Relaxed structures from a DFT study of Zn on Au's site at the 1/2⟨110⟩ 60° dislocation in Au (Fm-3m)

They can include metastable forms and reference structures, such as a clean host or a free molecule. Learned potentials proposed many of the starting structures, and made any amorphous part.

The defect in the dipole's cell (Au629Zn), relaxed in PBEsol with the first 423 atoms held:
630
Lattice="43.9403 0 -0.7218 1.2405 28.2963 0.7132 0 0 8.6613" pbc="T T T"
Au 20.598 1.246 -0.286
Au 22.343 3.484 -0.265
Au 42.462 10.467 -0.264
Au 44.093 12.923 -0.321
Au 29.203 5.614 -0.243
Au 34.266 5.583 -0.192
Au 24.117 5.735 -0.234
Au 30.933 7.942 -0.177
Au 25.957 8.037 -0.189
Au 40.888 8.031 -0.162
Au 37.557 10.347 -0.157
Au 39.202 12.779 -0.186
Au 41.219 1.049 -0.068
Au 39.33 5.637 -0.109
Au 35.922 7.942 -0.146
Au 32.637 10.303 -0.128
Au 27.719 10.375 -0.126
Au 42.842 3.41 -0.025
Au 24.541 12.894 -0.036
Au 21.354 15.452 0.074
Au 19.93 20.302 0.224
Au 3.418 10.666 0.269
Au 1.867 8.208 0.388
Au 1.799 15.387 0.369
Au 20.11 27.293 0.397
Au 0.494 5.775 0.713
Au 44.384 24.811 0.692
Au 2.457 1.239 0.805
Au 4.097 3.591 0.917
Au 7.662 1.351 1.085
Au 18.012 1.334 1.193
Au 12.848 1.4 1.218
Au 19.751 3.582 1.217
Au 31.735 5.588 1.218
Au 26.666 5.664 1.198
Au 21.545 5.822 1.233
Au 5.761 5.899 1.224
Au 43.357 8.107 1.224
Au 40.011 10.398 1.245
Au 41.647 12.837 1.196
Au 43.294 15.285 1.17
Au 9.334 3.659 1.262
Au 14.542 3.7 1.284
Au 36.798 5.597 1.295
Au 16.305 5.97 1.303
Au 33.429 7.931 1.283
Au 28.44 7.978 1.257
Au 38.409 7.977 1.301
Au 23.492 8.119 1.263
Au 18.646 8.322 1.307
Au 30.175 10.324 1.317
Au 35.1 10.313 1.308
Au 25.274 10.454 1.323
Au 43.805 1.14 1.448
Au 40.27 3.332 1.357
Au 41.872 5.698 1.374
Au 11.007 5.981 1.366
Au 9.122 8.33 1.445
Au 13.89 8.419 1.369
Au 20.42 10.669 1.357
Au 15.572 10.831 1.417
Au 22.11 13.006 1.426
Au 10.721 10.801 1.496
Au 12.356 13.234 1.533
Au 17.24 13.196 1.471
Au 18.917 15.545 1.533
Au 4.005 22.616 1.545
Au 2.067 27.171 1.468
Au 5.866 10.718 1.619
Au 7.485 13.149 1.627
Au 9.132 15.587 1.625
Au 14.023 15.634 1.564
Au 20.619 17.889 1.6
Au 10.79 18.008 1.618
Au 15.715 18.008 1.606
Au 7.477 20.34 1.625
Au 12.456 20.394 1.639
Au 9.081 22.722 1.625
Au 5.604 24.982 1.56
Au 7.237 27.334 1.633
Au 4.296 8.295 1.67
Au 4.246 15.476 1.737
Au 5.88 17.917 1.686
Au 2.531 20.204 1.712
Au 17.445 20.357 1.665
Au 14.144 22.739 1.703
Au 19.211 22.674 1.725
Au 10.732 25.063 1.705
Au 0.971 10.565 1.813
Au 2.598 13.026 1.765
Au 0.98 17.745 1.847
Au 20.953 24.951 1.775
Au 15.841 25.058 1.786
Au 12.407 27.382 1.825
Au 17.54 27.356 1.858
Au 43.414 27.073 2.108
Au 1.488 3.501 2.22
Au 3.093 5.848 2.314
Au 5.052 1.319 2.366
Au 20.598 1.246 2.601
Au 10.262 1.38 2.627
Au 22.343 3.484 2.622
Au 6.723 3.623 2.591
Au 29.203 5.614 2.644
Au 42.462 10.467 2.623
Au 44.093 12.923 2.566
Au 44.024 20.101 2.555
Au 15.429 1.388 2.66
Au 11.938 3.695 2.737
Au 17.148 3.66 2.698
Au 34.266 5.583 2.695
Au 24.117 5.735 2.653
Au 18.942 5.908 2.709
Au 30.933 7.942 2.711
Au 35.922 7.942 2.741
Au 25.957 8.037 2.698
Au 40.888 8.031 2.725
Au 21.054 8.219 2.725
Au 37.557 10.347 2.73
Au 39.202 12.779 2.701
Au 41.219 1.049 2.819
Au 39.33 5.637 2.779
Au 8.383 5.939 2.796
Au 13.651 5.997 2.784
Au 11.514 8.386 2.846
Au 16.263 8.397 2.781
Au 32.637 10.303 2.759
Au 27.719 10.375 2.761
Au 22.843 10.556 2.78
Au 17.998 10.77 2.828
Au 42.842 3.41 2.863
Au 13.146 10.839 2.897
Au 24.541 12.894 2.851
Au 19.678 13.114 2.891
Au 14.798 13.238 2.943
Au 1.439 22.538 2.922
Au 3.031 24.902 2.941
Au 6.713 8.3 2.967
Au 8.297 10.752 2.992
Au 9.92 13.196 3.019
Au 21.354 15.452 2.961
Au 11.576 15.624 3.033
Au 16.472 15.608 2.99
Au 18.173 17.963 3.049
Au 6.548 22.679 3.028
Au 4.653 27.264 2.984
Au 5.044 13.1 3.134
Au 6.69 15.538 3.118
Au 8.333 17.971 3.086
Au 13.252 18.023 3.052
Au 4.998 20.283 3.091
Au 19.93 20.302 3.111
Au 9.963 20.378 3.069
Au 14.952 20.387 3.098
Au 11.613 22.74 3.112
Au 8.168 25.039 3.072
Au 3.418 10.666 3.156
Au 3.428 17.845 3.199
Au 16.676 22.719 3.165
Au 18.393 25.019 3.232
Au 13.289 25.069 3.204
Au 9.827 27.364 3.191
Au 1.867 8.208 3.275
Au 1.799 15.387 3.256
Au 20.11 27.293 3.284
Au 14.975 27.384 3.3
Au 0.494 5.775 3.6
Au 44.384 24.811 3.579
Au 2.457 1.239 3.692
Au 4.097 3.591 3.804
Au 7.662 1.351 3.972
Au 18.012 1.334 4.08
Au 12.848 1.4 4.105
Au 19.751 3.582 4.104
Au 9.334 3.659 4.149
Au 31.735 5.588 4.105
Au 26.666 5.664 4.085
Au 21.545 5.822 4.12
Au 5.761 5.899 4.111
Au 28.44 7.978 4.144
Au 43.357 8.107 4.111
Au 40.011 10.398 4.132
Au 41.647 12.837 4.083
Au 43.294 15.285 4.057
Au 40.27 3.332 4.244
Au 14.542 3.7 4.171
Au 36.798 5.597 4.182
Au 16.305 5.97 4.191
Au 33.429 7.931 4.17
Au 38.409 7.977 4.188
Au 23.492 8.119 4.15
Au 18.646 8.322 4.194
Au 30.175 10.324 4.204
Au 35.1 10.313 4.195
Au 25.274 10.454 4.21
Au 20.42 10.669 4.245
Au 43.805 1.14 4.335
Au 41.872 5.698 4.261
Au 11.007 5.981 4.253
Au 9.122 8.33 4.332
Au 13.89 8.419 4.257
Au 15.572 10.831 4.304
Au 22.11 13.006 4.313
Au 10.721 10.801 4.383
Au 12.356 13.234 4.42
Au 17.24 13.196 4.358
Au 18.917 15.545 4.42
Au 4.005 22.616 4.433
Au 5.604 24.982 4.447
Au 2.067 27.171 4.355
Au 5.866 10.718 4.506
Au 7.485 13.149 4.514
Au 9.132 15.587 4.512
Au 14.023 15.634 4.451
Au 20.619 17.889 4.487
Au 10.79 18.008 4.505
Au 15.715 18.008 4.493
Au 7.477 20.34 4.512
Au 12.456 20.394 4.526
Au 9.081 22.722 4.512
Au 7.237 27.334 4.52
Au 4.296 8.295 4.557
Au 4.246 15.476 4.624
Au 5.88 17.917 4.573
Au 2.531 20.204 4.599
Au 17.445 20.357 4.552
Au 14.144 22.739 4.59
Au 19.211 22.674 4.612
Au 10.732 25.063 4.592
Au 0.971 10.565 4.7
Au 2.598 13.026 4.652
Au 0.98 17.745 4.734
Au 20.953 24.951 4.662
Au 15.841 25.058 4.673
Au 12.407 27.382 4.712
Au 17.54 27.356 4.746
Au 43.414 27.073 4.996
Au 1.488 3.501 5.107
Au 3.093 5.848 5.201
Au 5.052 1.319 5.253
Au 44.024 20.101 5.442
Au 20.598 1.246 5.488
Au 10.262 1.38 5.514
Au 15.429 1.388 5.547
Au 22.343 3.484 5.51
Au 6.723 3.623 5.478
Au 29.203 5.614 5.531
Au 24.117 5.735 5.54
Au 42.462 10.467 5.51
Au 44.093 12.923 5.453
Au 11.938 3.695 5.624
Au 17.148 3.66 5.586
Au 34.266 5.583 5.582
Au 18.942 5.908 5.596
Au 30.933 7.942 5.598
Au 35.922 7.942 5.628
Au 25.957 8.037 5.586
Au 40.888 8.031 5.612
Au 21.054 8.219 5.612
Au 32.637 10.303 5.647
Au 37.557 10.347 5.617
Au 27.719 10.375 5.648
Au 39.202 12.779 5.588
Au 41.219 1.049 5.706
Au 39.33 5.637 5.666
Au 8.383 5.94 5.683
Au 13.651 5.997 5.671
Au 11.514 8.386 5.733
Au 16.263 8.397 5.668
Au 22.843 10.556 5.667
Au 17.998 10.77 5.715
Au 24.541 12.894 5.738
Au 42.842 3.41 5.75
Au 13.145 10.839 5.784
Au 19.678 13.114 5.778
Au 14.798 13.238 5.83
Au 21.354 15.452 5.848
Au 1.439 22.538 5.809
Au 3.031 24.902 5.828
Au 6.713 8.3 5.855
Au 8.297 10.752 5.879
Au 9.92 13.196 5.906
Au 11.576 15.624 5.92
Au 16.472 15.608 5.877
Au 13.252 18.023 5.939
Au 18.173 17.963 5.936
Au 6.548 22.679 5.916
Au 4.653 27.264 5.871
Au 3.418 10.666 6.043
Au 5.044 13.1 6.021
Au 6.69 15.538 6.005
Au 8.333 17.971 5.973
Au 4.998 20.283 5.978
Au 19.93 20.302 5.998
Au 9.963 20.378 5.956
Au 14.952 20.387 5.985
Au 11.613 22.74 5.999
Au 8.168 25.039 5.959
Au 1.799 15.387 6.143
Au 3.428 17.845 6.086
Au 16.676 22.719 6.052
Au 18.393 25.019 6.119
Au 13.289 25.069 6.091
Au 9.827 27.364 6.078
Au 1.867 8.208 6.162
Au 20.11 27.293 6.171
Au 14.975 27.384 6.187
Au 0.494 5.775 6.487
Au 44.384 24.811 6.466
Au 2.457 1.239 6.579
Au 4.097 3.591 6.692
Au 7.662 1.351 6.859
Au 43.294 15.285 6.944
Au 18.012 1.334 6.968
Au 12.848 1.4 6.992
Au 19.751 3.582 6.991
Au 9.334 3.659 7.037
Au 31.735 5.588 6.992
Au 26.666 5.664 6.973
Au 21.545 5.822 7.007
Au 5.761 5.899 6.998
Au 28.44 7.978 7.031
Au 23.492 8.119 7.038
Au 43.357 8.107 6.999
Au 40.011 10.398 7.019
Au 41.647 12.837 6.971
Au 40.27 3.332 7.131
Au 14.542 3.7 7.058
Au 36.798 5.597 7.069
Au 41.872 5.698 7.149
Au 11.007 5.981 7.14
Au 16.305 5.97 7.078
Au 33.429 7.931 7.057
Au 38.409 7.977 7.075
Au 18.646 8.322 7.081
Au 13.89 8.419 7.144
Au 30.175 10.324 7.091
Au 35.1 10.313 7.083
Au 25.274 10.454 7.098
Au 20.42 10.669 7.131
Au 43.805 1.14 7.223
Au 9.122 8.33 7.219
Au 15.572 10.831 7.191
Au 22.11 13.006 7.2
Au 17.24 13.196 7.245
Au 2.067 27.171 7.242
Au 10.721 10.801 7.27
Au 12.356 13.234 7.307
Au 18.917 15.545 7.307
Au 14.023 15.634 7.338
Au 4.005 22.616 7.32
Au 5.604 24.982 7.334
Au 4.296 8.295 7.444
Au 5.866 10.718 7.393
Au 7.485 13.149 7.402
Au 9.132 15.587 7.399
Au 20.619 17.889 7.374
Au 10.79 18.008 7.392
Au 15.715 18.008 7.38
Au 7.477 20.34 7.399
Au 12.456 20.394 7.413
Au 17.445 20.357 7.439
Au 9.081 22.722 7.399
Au 7.237 27.334 7.407
Au 2.598 13.026 7.539
Au 4.246 15.476 7.511
Au 5.88 17.917 7.461
Au 2.531 20.204 7.486
Au 14.144 22.739 7.477
Au 19.211 22.674 7.499
Au 20.953 24.951 7.549
Au 10.732 25.063 7.479
Au 0.971 10.565 7.586
Au 0.98 17.745 7.621
Au 15.841 25.058 7.56
Au 12.407 27.382 7.599
Au 17.54 27.356 7.633
Au 43.414 27.073 7.883
Au 1.488 3.502 7.994
Au 5.052 1.319 8.14
Au 3.093 5.848 8.088
Au 44.024 20.101 8.33
Au 10.262 1.38 8.401
Au 15.429 1.388 8.434
Au 6.723 3.623 8.365
Au 11.938 3.695 8.511
Au 17.148 3.66 8.472
Au 18.942 5.908 8.483
Au 21.054 8.219 8.499
Au 8.383 5.939 8.569
Au 13.651 5.997 8.558
Au 11.514 8.386 8.62
Au 16.263 8.397 8.555
Au 22.843 10.556 8.554
Au 17.998 10.77 8.602
Au 6.713 8.3 8.741
Au 13.146 10.839 8.671
Au 19.678 13.114 8.665
Au 14.798 13.238 8.717
Au 1.439 22.538 8.695
Au 3.031 24.902 8.715
Au 8.297 10.752 8.766
Au 9.92 13.196 8.793
Au 11.576 15.624 8.807
Au 16.472 15.608 8.764
Au 13.252 18.023 8.826
Au 18.173 17.963 8.823
Au 9.963 20.378 8.843
Au 6.548 22.679 8.802
Au 8.168 25.039 8.846
Au 4.653 27.264 8.757
Au 5.044 13.1 8.908
Au 6.69 15.538 8.892
Au 8.333 17.971 8.86
Au 4.998 20.283 8.865
Au 14.952 20.387 8.872
Au 11.613 22.74 8.886
Au 16.676 22.719 8.939
Au 3.428 17.845 8.973
Au 18.393 25.019 9.006
Au 13.289 25.069 8.977
Au 9.827 27.364 8.965
Au 14.975 27.384 9.074
Au 30.899 0.943 -0.35
Au 25.765 1.044 -0.342
Au 36.046 0.952 -0.251
Au 27.482 3.316 -0.296
Au 32.587 3.255 -0.269
Au 40.846 15.214 -0.196
Au 42.47 17.646 -0.214
Au 37.706 3.28 -0.149
Au 29.425 12.73 -0.063
Au 34.315 12.704 -0.103
Au 35.968 15.124 -0.081
Au 31.097 15.108 -0.008
Au 26.218 15.225 0.038
Au 32.735 17.528 0.048
Au 37.586 17.565 -0.044
Au 39.168 20.012 -0.013
Au 27.892 17.562 0.11
Au 23.05 17.79 0.148
Au 34.372 19.941 0.112
Au 29.598 19.926 0.169
Au 24.83 20.127 0.213
Au 26.948 22.429 0.234
Zn 32.258 22.364 0.179
Au 37.493 22.375 0.166
Au 33.905 24.584 0.223
Au 21.762 22.609 0.275
Au 28.727 24.668 0.252
Au 23.532 24.861 0.311
Au 30.448 26.937 0.295
Au 35.603 26.929 0.33
Au 25.278 27.094 0.337
Au 39.156 24.689 0.365
Au 42.777 22.463 0.6
Au 40.82 26.998 0.559
Au 33.468 0.939 1.122
Au 28.335 0.976 1.089
Au 23.185 1.141 1.125
Au 30.035 3.273 1.151
Au 35.144 3.258 1.225
Au 24.921 3.388 1.158
Au 38.636 0.984 1.291
Au 36.759 12.732 1.306
Au 38.404 15.166 1.311
Au 40.02 17.595 1.327
Au 41.591 20.016 1.278
Au 31.871 12.701 1.364
Au 26.98 12.794 1.393
Au 33.531 15.108 1.402
Au 28.658 15.142 1.461
Au 23.785 15.34 1.501
Au 30.323 17.52 1.527
Au 35.162 17.522 1.452
Au 36.758 19.988 1.517
Au 25.472 17.674 1.576
Au 27.231 20.018 1.642
Au 31.982 20.022 1.559
Au 34.863 22.339 1.594
Au 29.612 22.358 1.637
Au 22.394 20.228 1.667
Au 40.124 22.411 1.736
Au 24.337 22.525 1.703
Au 31.345 24.612 1.657
Au 36.544 24.656 1.696
Au 26.128 24.758 1.725
Au 33.027 26.922 1.739
Au 27.867 27 1.755
Au 22.69 27.2 1.812
Au 38.214 26.963 1.863
Au 41.778 24.725 2.004
Au 30.9 0.945 2.536
Au 25.766 1.044 2.546
Au 36.052 0.957 2.636
Au 27.483 3.316 2.591
Au 32.588 3.256 2.618
Au 37.708 3.281 2.737
Au 40.846 15.213 2.691
Au 42.47 17.646 2.673
Au 29.425 12.729 2.824
Au 34.315 12.703 2.783
Au 35.968 15.124 2.806
Au 37.586 17.564 2.844
Au 31.098 15.107 2.878
Au 26.219 15.227 2.925
Au 32.736 17.525 2.93
Au 39.169 20.011 2.875
Au 27.895 17.566 2.997
Au 23.05 17.79 3.035
Au 34.356 19.94 2.999
Au 32.257 22.365 3.038
Au 29.618 19.936 3.057
Au 24.829 20.129 3.101
Au 26.941 22.434 3.122
Au 37.511 22.377 3.055
Au 33.96 24.643 3.116
Au 28.738 24.671 3.136
Au 21.76 22.61 3.161
Au 23.533 24.862 3.198
Au 30.448 26.946 3.184
Au 35.623 26.945 3.217
Au 25.279 27.095 3.224
Au 39.163 24.691 3.25
Au 40.823 27 3.446
Au 42.781 22.463 3.487
Au 33.472 0.943 4.01
Au 28.335 0.978 3.979
Au 23.185 1.141 4.012
Au 30.036 3.271 4.039
Au 24.921 3.389 4.045
Au 35.145 3.259 4.112
Au 38.639 0.987 4.179
Au 36.759 12.731 4.193
Au 38.404 15.167 4.198
Au 40.02 17.595 4.214
Au 41.591 20.017 4.165
Au 31.871 12.701 4.251
Au 26.98 12.794 4.28
Au 28.657 15.141 4.348
Au 33.533 15.102 4.288
Au 35.16 17.524 4.339
Au 23.785 15.34 4.388
Au 30.322 17.51 4.413
Au 36.754 19.989 4.401
Au 25.473 17.674 4.463
Au 31.986 19.947 4.476
Au 27.236 20.02 4.525
Au 34.893 22.345 4.483
Au 29.588 22.363 4.531
Au 22.393 20.228 4.554
Au 40.132 22.413 4.625
Au 24.329 22.526 4.59
Au 31.341 24.637 4.562
Au 36.562 24.663 4.586
Au 26.131 24.759 4.612
Au 33.03 26.933 4.628
Au 27.87 27 4.643
Au 22.689 27.201 4.699
Au 38.221 26.969 4.751
Au 41.778 24.727 4.892
Au 30.9 0.941 5.427
Au 25.766 1.044 5.432
Au 36.052 0.958 5.524
Au 27.482 3.316 5.479
Au 32.588 3.254 5.506
Au 37.708 3.281 5.625
Au 40.846 15.214 5.578
Au 42.47 17.646 5.561
Au 29.425 12.728 5.711
Au 34.315 12.702 5.671
Au 35.968 15.124 5.692
Au 37.586 17.565 5.73
Au 31.097 15.103 5.767
Au 26.219 15.227 5.812
Au 32.738 17.514 5.825
Au 39.168 20.012 5.76
Au 27.895 17.567 5.884
Au 23.05 17.79 5.922
Au 29.619 19.936 5.943
Au 34.356 19.943 5.89
Au 37.508 22.378 5.941
Au 24.829 20.129 5.986
Au 26.939 22.434 6.007
Au 32.249 22.363 5.975
Au 33.96 24.644 5.992
Au 28.739 24.669 6.028
Au 21.76 22.61 6.05
Au 39.16 24.693 6.14
Au 23.532 24.861 6.085
Au 30.453 26.935 6.076
Au 35.623 26.946 6.106
Au 25.279 27.095 6.111
Au 40.821 27 6.335
Au 42.777 22.464 6.376
Au 33.468 0.937 6.899
Au 28.336 0.974 6.864
Au 23.185 1.141 6.899
Au 30.035 3.272 6.926
Au 24.921 3.388 6.932
Au 35.143 3.257 7
Au 38.635 0.984 7.067
Au 31.871 12.699 7.138
Au 36.759 12.732 7.08
Au 38.404 15.167 7.085
Au 40.019 17.596 7.101
Au 41.59 20.018 7.053
Au 26.98 12.794 7.167
Au 28.657 15.141 7.235
Au 33.532 15.105 7.177
Au 35.162 17.523 7.226
Au 23.785 15.34 7.275
Au 30.323 17.518 7.3
Au 25.472 17.674 7.349
Au 36.758 19.989 7.285
Au 27.231 20.018 7.408
Au 31.983 20.004 7.391
Au 22.393 20.227 7.441
Au 34.86 22.344 7.372
Au 29.606 22.356 7.426
Au 40.12 22.411 7.511
Au 24.336 22.524 7.478
Au 31.353 24.588 7.477
Au 36.543 24.659 7.477
Au 26.128 24.757 7.498
Au 33.027 26.916 7.519
Au 27.867 26.999 7.528
Au 38.212 26.965 7.64
Au 22.69 27.2 7.586
Au 41.776 24.725 7.779
